Simulation summary

CrLu2Rb3O6 (C2/m, No. 12) / r2SCAN / average volume per atom: 15 Å3/atom
SnMgLi (P-6m2, No. 187) / PBE / average volume per atom: 23 Å3/atom
PtK2At6 (P4/mnc, No. 128), compare: unasked / RPBE / RPBE equilibrium volume: 48.44 Å3/atom / E_form (GGA-RPBE): -0.585 eV atom⁻¹
CuSrBa3O5 (Cmcm, No. 63) / r2SCAN / average volume per atom: 19 Å3/atom
half-Heusler BiMgLi / HSE06 / theoretical VBM–CBM gap: 1.1 eV [observed: band gap 0.4 eV (antifluorite type)]
MgLi8Ge (P4/n, No. 85) / PBE / ρ: 1.43 g/cm3 / signed distance to the hull of all other phases (positive above): 22 meV per atom / cohesion energy: 1.96 eV atom⁻¹ / density of states at the Fermi energy: 0.24 per eV per atom
VIr3 (I4/mmm) / PBE / K0: 319 GPa
Ca3SiH2 (Cmcm, No. 63) / r2SCAN / ρ: 2.05 g/cm3 / signed distance to the hull of all other phases (positive above): 25 meV per atom / cohesion energy: 3.18 eV atom⁻¹